[r²SCAN ΔSCF on r²SCAN+rVV10 geometries] amorphous Al2O3 surface at a coverage of 7.2 OH per nm², Cl atom (bonded to Ga; accepting an H bond from O; one of 3 alike) of intact adsorbed GaCl3, adsorbed at an areal density of 0.90/nm² (remark: its lab check passed, but had no case like this; one small patch, and a learned potential made the glass; the surface is metastable, as it has a lower form; a bond of the surface opens): Cl 2p3/2 core-level binding energy (CLBE, from the surface's pre-adsorption vacuum level, aligned to one measured peak) = 204.25 eV
[r²SCAN] Ge, pair made of a substitutional Si atom and a substitutional Sn atom (Si_{Ge}–Sn_{Ge}), at the measured lattice, charge 0, C3v symmetry, atom: the defect's Si, with 3 Ge and 1 Sn as neighbours: single-atom spring constant k_max along the stiffest direction with all other atoms clamped = 12.8 eV/Å², middle eigenvalue of the on-site force-constant matrix with all other atoms held fixed = 12.8 eV/Å², minimum principal value of the onsite force-constant tensor Φ_ii (all other atoms clamped) = 12.7 eV/Å²
[LC-ωPBE-D3(BJ)/SMD//B3LYP-D4] H3PO4-assisted Si(NH2)(OH)2-N(SiH3)2 + H2O reaction (aqueous Si–N cleavage, silicon nitride cluster model), 3 extra explicit H2O, [etchant] = 1 M, associative pathway (remark: this method missed its lab check; in ωB97M-V/SMD it lies below a neighboring minimum, so is no barrier from that side): Gibbs free energy of the second transition state (H transfer) relative to the separated reactants at 25 °C = -0.1 kJ mol⁻¹
[r²SCAN] α-quartz SiO2 in #154, pair made of a F-on-O substitution and a Mg-on-Si substitution (F_{O}–Mg_{Si}), defect charge of -1: mean Bader charge per atom for 2 O atoms lying 2.2 Å from the defect center = -1.58 e, net Bader charge of one oxygen atom located 2.3 Å from the centre of the defect = -1.59 e, net Bader charge of one silicon atom located 2.5 Å from the centre of the defect = 3.24 e, net Bader charge of one oxygen atom located 3.0 Å from the centre of the defect = -1.61 e, net Bader charge of one oxygen atom located 3.3 Å from the centre of the defect = -1.61 e, net Bader charge of one silicon atom located 3.3 Å from the centre of the defect = 3.21 e
[harmonic transition-state theory on RPBE//rev-vdW-DF2] elementary step CHC* + * → C2* + H* on Ir(211): base-10 logarithm of the forward reaction rate constant in s⁻¹ at 200 °C = 2.4, base-10 logarithm of the forward reaction rate constant in s⁻¹ at 300 °C = 4.3, base-10 logarithm of the forward reaction rate constant in s⁻¹ at 400 °C = 5.6, log10 k_b (s⁻¹ per site, unit coverages) at 300 °C = 5.4
[r²SCAN+rVV10] H-terminated Si(111) (one H per surface Si atom), band of the rock of CH3 bonded to N (mixed with the rock of CH3 bonded to C; the lower in wavenumber of 2 such; 6 modes per cell) at the reacting site after the step Si-H* + Hf(NEtMe)4 → Si-Hf(NEtMe)3* + HNEtMe, 1.2 nm² supercell (remark: not checked against measurements; this method's intensities are noisy on Si and Ge, and weak ones by twofold or more; the product may have lower forms): infrared intensity per cell for polarization perpendicular to the surface = 12 km/mol
[LAK on r²SCAN geometries] melt-quenched amorphous InGaZnO4 (quench rate 270 K/ps), Ga atom (bonded to 4 O; 3.41 Å from the defect) at an O vacancy (charge 0; the missing O was bonded to 1 In, 1 Ga and 2 Zn; nearest metals Ga at 1.5 Å, Zn at 1.8 Å, In at 2.3 Å, Zn at 2.6 Å and Ga at 3.4 Å) (remark: such values missed their lab check; a learned potential made the glass; the structure isn't a minimum in HSE06; includes a lasting rearrangement of the glass): ⁷¹Ga C_Q = 20.7 MHz
[PBEsol on rescaled r²SCAN geometries] IrO2 in #136, F interstitial defect (F_{i}), lowest-energy site, F coordinated by 2 Ir and 6 O, relative to gas-phase F2 (remark: not checked against measurements): dissolution energy neglecting zero-point vibrations = 1.84 eV, heat of solution with the ZPE correction calculated in r2SCAN = 1.88 eV
[HSE06 on r²SCAN geometries] am-Ga2O3, O atom (bonded to 3 Ga at 1.82 to 2.00 Å), quenched structure 3, no defects (remark: such values missed their lab check; a learned potential made the glass): ¹⁷O C_Q = 6.11 MHz
[B2GP-PLYP-D3(BJ)//ωB97X-D3(BJ)] reaction Rh(CO)(PH3)(g) → Rh(CO)(g) + PH3(g) (remark: not checked against measurements): bond strength (BDE, 0 K) = 1.53 eV
[rev-vdW-DF2] elementary step CH3C(C)CC(CH2)CH2* + * → CH3C(C)CC(CH)CH2* + H* on Ru(10-15) (remark: this method missed its lab check): transition-state energy relative to the adsorbed reactant = 0.61 eV
[HSE] zinc-blende SiGe in #216, pair made of a vacancy on the Ge sublattice and a vacancy on the Si sublattice (V_{Ge}–V_{Si}), an ordered alloy, charge -1, spin 1/2, about C1 symmetry, nucleus: Ge with 3 Si at 2.39 to 2.41 Å, with the most spin (remark: the ground state is unsure; sensitive to the k-mesh): net unpaired spin inside the atomic Voronoi polyhedron = 0.373 electrons, N_s↑ − N_s↓ in the atom's PAW sphere = 0.041 electrons, spin-up minus spin-down p occupation in the atom's PAW sphere = 0.167 electrons, atomic d spin population ρ_d (PAW sphere) = -0.001 electrons
[PBEsol on r²SCAN geometries] an extra Ga atom in porous organosilicate glass (SiCOH) with two methyl groups to three Si, mean over cells' lowest sites (remark: not checked against measurements; the glass is a bond-switching model; inside a band): (+2/+1) charge transition level above the VBM = -0.74 eV
[ωB97X-D3(BJ)] gaseous Fe(C6H6), name: (benzene)iron: zero-point energy = 2.764 eV
[r²SCAN+rVV10] MFM capacitor at V = 0 (film: Pca21 ZrO2 (001), both electrodes: TaC (111) with C termination), 8 cation planes thick, rock-salt TaC strained to fit the film, abrupt single-domain model, polarization counted from cubic fluorite, at the interface that the polarization points away from (remark: not checked against measurements; an electrode reconstructed): interface distance d from the film's terminal cations to the electrode's first atomic layer = 2.18 Å, interface-plane rumpling on the electrode side = 0.41 Å, total Bader charge in the interface-side half of the electrode slab = 2.35 e/nm², average atoms-in-molecules (AIM) charge q(O) of the film's outermost oxygen = -1.28 e, maximum O–cation rumpling at the film's termination (positive for O outward) = 2.15 Å
[DD-r²SCAN + one-dimensional multiphonon theory with HSE06 coupling] monoclinic ZrO2 in #14, vacancy on the O sublattice (V_{O}), on O bonded to 3 Zr at 2.09 Å on average, magnetization 0 μB per cell at charge +2 and 1 μB per cell at charge +1 (remark: from an extrapolated curve; near or past the s-wave limit, so it only shows fast capture; such values missed their lab check badly, and real capture can be far faster): electron capture cross section by direct multiphonon emission at 300 K for the defect in charge state +2 = 1.1e-15 cm²
[rev-vdW-DF2] SiBr2Cl2/t-WSi2(112) (Si-terminated) (remark: this method missed its lab check on binding energies): Gibbs free energy change on adsorption (harmonic) at 200 °C and 10 Pa = 0.82 eV, Gibbs free energy change on adsorption (harmonic) at 300 °C and 10 Pa = 1.08 eV, Gibbs free energy change on adsorption (harmonic) at 400 °C and 10 Pa = 1.33 eV
[PBEsol + a Boltzmann-Landauer line model] polycrystalline fcc Cu interconnect with a 0.5 nm non-conducting liner, trench aspect ratio (depth:width) of 2, 295 K, walls fully diffuse, grain size = linewidth (remark: not checked against measurements; some of the line model's inputs missed their lab checks; the grain boundaries' resistance may not be converged; the grain boundaries' resistance may depend on the cell): R/L (w_trench = 8 nm) = 994 Ω/μm, R/L (w_trench = 10 nm) = 501 Ω/μm, R/L (w_trench = 15 nm) = 152 Ω/μm, R/L (w_trench = 20 nm) = 67.3 Ω/μm, R/L (w_trench = 50 nm) = 5.99 Ω/μm
[r²SCAN+rVV10] one In atom on free-standing monolayer 1H-MoS2 with two neighbouring empty S columns, where it lands (remark: this method missed its lab check): out-of-plane distance from the centre plane of the sheet = 2.98 Å
[GGA-PBEsol] Zn substitution for Mo at the (112)[1-10] symmetric tilt GB in C11b-type MoSi2, one impurity atom per 0.82 nm² (remark: not checked against measurements): Rice-Wang change in cleavage work per impurity atom (negative when embrittling), impurity at its minimum-energy site on either cleaved surface = -2.31 eV
[rev-vdW-DF2//r²SCAN+rVV10] a rearranged form of amorphous Si3N4 with NH2 and NH, after adsorbing 1.7 HCl per nm², 1.16 nm² cell (remark: a rebuilt layer, which a real surface needn't reach; one patch of a glass that a learned potential made): ΔV_vac relative to the unmodified surface, referenced to the bulk-like potential in the slab interior = 0.50 eV
[ωB97X-D3(BJ)] gaseous Rh(cyclo[CH2CH2CHCHCH2CHCHCH])Cp: total dipole moment = 0.30 D
[DFT-LDA] wurtzite GaN doped with 8.33% Sb on the cation sites, relaxed lattice parameters and positions (zero stress), one Ga44Sb4N48 SQS, no configurational averaging (remark: not checked against measurements): squared thickness-mode coupling factor k_t² = 0.0 %
[HSE] tetragonal PbTiO3 in #99, In-on-Pb substitution (In_{Pb}): minimum In–O interatomic distance in charge state +1 = 2.27 Å, off-centre displacement of the In atom at charge +1 = 0.20 Å